Computed values

SnNiCuAg (space group Pm), superlattice with 2/2 periodicity by DFT-LDA (remark: doubtful: it includes the strain energy of another functional's geometry) -> formation enthalpy 0.01 eV atom⁻¹
Sn<sub>2</sub>Ge<sub>2</sub>SSe<sub>2</sub>Te (space group Pm), superlattice with 2/2 periodicity by rev-vdW-DF2 -> formation enthalpy -0.31 eV atom⁻¹
Cs4LiAgBi2 (space group Amm2), 2 + 2 superlattice by PET-MAD-S 1.6 (machine-learned potential) -> formation enthalpy -0.49 eV atom⁻¹
GaInNAs (space group Pc), superlattice with 2/2 periodicity by DFT-LDA -> formation enthalpy -0.15 eV atom⁻¹
NbZrCN (space group P4/nmm), superlattice with 2/2 periodicity by DFT (PBEsol) -> formation enthalpy -1.29 eV atom⁻¹
Ga3P2As (space group P-4m2) by PBEsol+D3(BJ) -> formation enthalpy -0.31 eV atom⁻¹
PbCdCs<sub>2</sub>F<sub>6</sub> (space group R-3m), superlattice with 2/2 periodicity by DFT (PBEsol) -> formation enthalpy -2.48 eV atom⁻¹
TaVNbCN2 (space group Amm2), 2 + 2 superlattice by DFT-LDA (remark: doubtful: it includes the strain energy of another functional's geometry) -> formation enthalpy -1.19 eV atom⁻¹
PbGeSn<sub>2</sub>S<sub>2</sub>Se<sub>2</sub> (space group P4/mmm), superlattice with 2/2 periodicity by DFT-LDA -> formation enthalpy -0.41 eV atom⁻¹
Co<sub>3</sub>SiGe (space group P3m1), superlattice with 2/2 periodicity by PET-OMat-S (machine-learned potential) -> formation enthalpy -0.21 eV atom⁻¹
cubic perovskite TiLaO<sub>3</sub> by DFT (PBE) -> formation enthalpy -3.20 eV atom⁻¹
TaSiC2 (space group P63mc) by WC (remark: doubtful: it includes the strain energy of another functional's geometry) -> formation enthalpy 0.06 eV atom⁻¹
SnTiS<sub>4</sub> (space group P3m1) by PBE+D3(BJ) -> formation enthalpy -0.93 eV atom⁻¹
TlMgH<sub>3</sub> (space group Pm-3m) by MACE-MPA-0 (machine-learned potential) -> formation enthalpy 0.02 eV atom⁻¹
MoNbSe<sub>2</sub>S<sub>2</sub> (space group P-6m2), superlattice with 2/2 periodicity by PBE+D3(BJ) -> formation enthalpy -0.94 eV atom⁻¹
ScVSiGe (space group Pm), 1 + 1 superlattice by DFT-LDA (remark: doubtful: it includes the strain energy of another functional's geometry) -> formation enthalpy -0.58 eV atom⁻¹
Ta<sub>2</sub>TiHfN<sub>4</sub> (space group P2/m) by LAK (remark: doubtful: it includes the strain energy of another functional's geometry) -> formation enthalpy -1.34 eV atom⁻¹
ScLiS<sub>2</sub> (space group P-6m2) by DFT (PBEsol) -> formation enthalpy -1.65 eV atom⁻¹
Sn<sub>4</sub>Ni<sub>7</sub> (space group P-6m2) by DFT (PBE) -> formation enthalpy -0.17 eV atom⁻¹
HfZrN (space group P-421m), 2 + 2 superlattice by SevenNet-l3i5 (machine-learned potential) -> formation enthalpy -1.26 eV atom⁻¹
RuFeBi<sub>2</sub>O<sub>6</sub> (space group R3), superlattice with 1/1 periodicity by DFT (PBEsol) -> formation enthalpy -1.15 eV atom⁻¹
HgZnCd<sub>2</sub>S<sub>2</sub>Se<sub>2</sub> (space group R3m), superlattice with 2/2 periodicity by PET-OMAD-S (machine-learned potential) -> formation enthalpy -0.52 eV atom⁻¹
InAgCu<sub>2</sub> (space group P4/mmm) by PET-MAD-S 1.6 (machine-learned potential) -> formation enthalpy 0.04 eV atom⁻¹
NbTaSrLi<sub>2</sub>O<sub>7</sub> (space group P4/mmm), superlattice with 2/2 periodicity by DFT-LDA -> formation enthalpy -3.06 eV atom⁻¹
As<sub>2</sub>SSeI<sub>2</sub> (space group Pmn2<sub>1</sub>) by PET-MAD-S 1.6+D3(BJ) (machine-learned potential) -> formation enthalpy -0.32 eV atom⁻¹
GaInSb<sub>2</sub> (space group P3m1), superlattice with 3/3 periodicity by r2SCAN meta-GGA -> formation enthalpy -0.20 eV atom⁻¹
Zn<sub>2</sub>CdMgO<sub>4</sub> (space group P3m1), superlattice with 3/3 periodicity by DFT (PBEsol) -> formation enthalpy -1.65 eV atom⁻¹
HfSiC<sub>2</sub> (space group P6<sub>3</sub>mc) by PET-OMat-S (machine-learned potential) -> formation enthalpy -0.07 eV atom⁻¹
Al<sub>2</sub>Ga<sub>2</sub>SiCO<sub>2</sub> (space group P3m1), superlattice with 1/1 periodicity by PW91 (remark: doubtful: it includes the strain energy of another functional's geometry) -> formation enthalpy -0.60 eV atom⁻¹
Ru<sub>4</sub>NbTaSc<sub>2</sub> (space group P4/nmm), superlattice with 2/2 periodicity by SevenNet-l3i5 (machine-learned potential) -> formation enthalpy -0.58 eV atom⁻¹
GaAlNAs (space group Pmm2) by PBE+D3 (remark: doubtful: it includes the strain energy of another functional's geometry) -> formation enthalpy -0.35 eV atom⁻¹
Ga<sub>3</sub>InAs<sub>2</sub>SbP (space group Pm), superlattice with 2/2 periodicity by PET-OMAD-S (machine-learned potential) -> formation enthalpy -0.21 eV atom⁻¹